Calculated properties

Mg3Rh2Pt in P-3m1 by r2SCAN → width of the hyperbolic region 0.00 eV, mean imaginary part of the interband dielectric function from 800 to 2500 nm 19
rhombohedral Zr₂RhAl₃ in R3̄m, no. 166 by r2SCAN → width of the hyperbolic region 0.00 eV, mean imaginary part of the interband dielectric function from 800 to 2500 nm 41
monoclinic NiRhZn₄ in C2/m, no. 12 by r2SCAN → width of the hyperbolic region 0.00 eV, mean imaginary part of the interband dielectric function from 800 to 2500 nm 27
Sc2MgPt2 in Immm by r2SCAN → width of the hyperbolic region 0.00 eV, mean imaginary part of the interband dielectric function from 800 to 2500 nm 25
tetragonal Sc₃Rh₂Al in P4/mmm, no. 123 by r2SCAN → width of the hyperbolic region 0.00 eV, mean imaginary part of the interband dielectric function from 800 to 2500 nm 28
orthorhombic RuCuZnGa in Pmmm, no. 47 by r2SCAN → width of the hyperbolic region 0.00 eV, mean imaginary part of the interband dielectric function from 800 to 2500 nm 20
Sc2Au6Zn in P42/mnm by r2SCAN → width of the hyperbolic region 0.00 eV, mean imaginary part of the interband dielectric function from 800 to 2500 nm 54
tetragonal Mg₂Zr₂Ag in I4/mmm, no. 139 by r2SCAN → width of the hyperbolic region 0.00 eV, mean imaginary part of the interband dielectric function from 800 to 2500 nm 39
monoclinic Pd₂IrTe₆ in C2/m, no. 12 by r2SCAN+rVV10 → width of the hyperbolic region 0.00 eV, mean imaginary part of the interband dielectric function from 800 to 2500 nm 27
HfPd6In5 in Cmmm by r2SCAN → width of the hyperbolic region 0.00 eV, mean imaginary part of the interband dielectric function from 800 to 2500 nm 37
tetragonal Ca₃In₁₂Sn in P4/mmm, no. 123 by r2SCAN → width of the hyperbolic region 0.00 eV, mean imaginary part of the interband dielectric function from 800 to 2500 nm 87
tetragonal Sr₂RhPt₃In₄ in P4̄m2, no. 115 by r2SCAN → width of the hyperbolic region 0.00 eV, mean imaginary part of the interband dielectric function from 800 to 2500 nm 46
orthorhombic LiRuO₄ in Cmcm, no. 63 by r2SCAN → width of the hyperbolic region 0.01 eV, mean imaginary part of the interband dielectric function from 800 to 2500 nm 0.06
orthorhombic MgGaAl₆ in Amm2, no. 38 by r2SCAN → width of the hyperbolic region 0.00 eV, mean imaginary part of the interband dielectric function from 800 to 2500 nm 82
tetragonal La₂Ir₃CuSi₄ in P4̄m2, no. 115 by r2SCAN → width of the hyperbolic region 0.00 eV, mean imaginary part of the interband dielectric function from 800 to 2500 nm 45
orthorhombic RhAuZn₆ in Fmmm, no. 69 by r2SCAN → width of the hyperbolic region 0.00 eV, mean imaginary part of the interband dielectric function from 800 to 2500 nm 43
monoclinic Sr₂CaYTe₄ in P2/m, no. 10 by r2SCAN+rVV10 → width of the hyperbolic region 0.00 eV, mean imaginary part of the interband dielectric function from 800 to 2500 nm 0.81
hexagonal MgNi₃Ge₂ in P6₃/mmc, no. 194 by r2SCAN → width of the hyperbolic region 0.00 eV, mean imaginary part of the interband dielectric function from 800 to 2500 nm 28
Ba2Pt2Ga in C2/c by r2SCAN → width of the hyperbolic region 0.00 eV, mean imaginary part of the interband dielectric function from 800 to 2500 nm 36
Ta2Nb6W in P-1 by r2SCAN → width of the hyperbolic region 0.00 eV, mean imaginary part of the interband dielectric function from 800 to 2500 nm 18
MgZr2Ta in Pmmm by r2SCAN → width of the hyperbolic region 0.00 eV, mean imaginary part of the interband dielectric function from 800 to 2500 nm 35
rhombohedral HfCu₄ZnAl₂ in R3̄m, no. 166 by r2SCAN → width of the hyperbolic region 0.00 eV, mean imaginary part of the interband dielectric function from 800 to 2500 nm 32
LaBi2Cu2O4Se2 in I4/mmm by r2SCAN+rVV10 → width of the hyperbolic region 0.43 eV, mean imaginary part of the interband dielectric function from 800 to 2500 nm 3.0
tetragonal Ta₂Pt₃Zn in P4/mmm, no. 123 by r2SCAN → width of the hyperbolic region 0.00 eV, mean imaginary part of the interband dielectric function from 800 to 2500 nm 34
Hf2Zr3In3 in Immm by r2SCAN → width of the hyperbolic region 0.00 eV, mean imaginary part of the interband dielectric function from 800 to 2500 nm 38
tetragonal Y₅Ni₂As in I4/mcm, no. 140 by r2SCAN → width of the hyperbolic region 0.00 eV, mean imaginary part of the interband dielectric function from 800 to 2500 nm 37
rhombohedral YCu₂Au₄Al in R3̄m, no. 166 by r2SCAN → width of the hyperbolic region 0.00 eV, mean imaginary part of the interband dielectric function from 800 to 2500 nm 48
orthorhombic Ca₂Au₃ in Immm, no. 71 by r2SCAN → width of the hyperbolic region 0.00 eV, mean imaginary part of the interband dielectric function from 800 to 2500 nm 25
monoclinic Ta₄Nb₅Pt₂ in C2/m, no. 12 by r2SCAN → width of the hyperbolic region 0.00 eV, mean imaginary part of the interband dielectric function from 800 to 2500 nm 74
tetragonal IrZn₃ in I4/mmm, no. 139 by r2SCAN → width of the hyperbolic region 0.00 eV, mean imaginary part of the interband dielectric function from 800 to 2500 nm 31
rhombohedral Sc₈P₃OS₃ in R3̄m, no. 166 by r2SCAN → width of the hyperbolic region 0.00 eV, mean imaginary part of the interband dielectric function from 800 to 2500 nm 25
tetragonal InGa₂Bi₂ in P4/mbm, no. 127 by r2SCAN+rVV10 → width of the hyperbolic region 0.00 eV, mean imaginary part of the interband dielectric function from 800 to 2500 nm 106